DFT results

formula, case, theory, calculated smallest direct gap [eV]
Sn3Se5S, "sheet, +3% biaxial strain in its plane", r2SCAN+rVV10, 1.480